Task: estimate the transition-state theory on optB88-vdW//r²SCAN+rVV10 result for HfCl4 adsorbed on a full inhibitor layer of benzaldehyde (bound by benzaldehyde → C7H5O* + ½ H2; 2.5 per nm²), less one molecule per cell, on Ru(0001) (clean surface) (slab cell with a surface area of 1.57 nm²) (remark: not checked against measurements; with estimated vibrations).
Answer: Arrhenius desorption activation energy of the intact molecule at 250 °C 1.39 eV, log10 k_des (k_des in s⁻¹) for desorption of the intact molecule at 150 °C 1.0, log10 k_des (k_des in s⁻¹) for desorption of the intact molecule at 250 °C 4.2 and log10 k_des (k_des in s⁻¹) for desorption of the intact molecule at 350 °C 6.3

Task: estimate the transition-state theory on HSE06-D3(BJ)//r²SCAN+rVV10 result for tetrakis(dimethylamido)hafnium adsorbed on a full inhibitor layer of bis(dimethylamino)dimethylsilane (bound by SiMe2(NMe2)2 + H* → SiC4H12N* + C2H7N; 1.8 per nm²), less one molecule per cell, on a-Al2O3 slab with 7.2 surface OH per nm² (slab cell with a surface area of 1.11 nm²) (remark: not checked against measurements; crowded by its periodic images; one patch of a glass that a learned potential made; the slab has a lower form; with estimated vibrations).
Answer: Arrhenius desorption activation energy of the intact molecule at 250 °C 1.45 eV, log10 k_des (k_des in s⁻¹) for desorption of the intact molecule at 150 °C 5.0, log10 k_des (k_des in s⁻¹) for desorption of the intact molecule at 250 °C 8.3 and log10 k_des (k_des in s⁻¹) for desorption of the intact molecule at 350 °C 10.5